DFT results

One impact of a neutral 5 eV Cl atom on freestanding 1L h-BN (incident along the normal, aimed at a point 0.1 Å from the highest B atom, on a line that passes 0.10 Å from B at the top and 1.38 Å from N at the top, slab at 0 K) was studied in r2SCAN molecular dynamics (remark: one trajectory, not a mean), where its greatest depth of the Cl (below the host's highest atom, negative above it) equals -1.53 Å, its closest approach of the projectile to any B atom equals 1.57 Å, its closest approach of the projectile to any N atom equals 2.25 Å, its greatest recoil energy of any of the slab's B atoms equals 1.20 eV and its greatest recoil energy of any of the slab's N atoms equals 0.86 eV.